Computed values

formula  symmetry  system  method  ionization potential [eV]
monoclinic ordered In0.5Al0.5Se(0 0 1) surface  C2/c  film 9.8 angstroms in thickness  r2SCAN+rVV10  5.03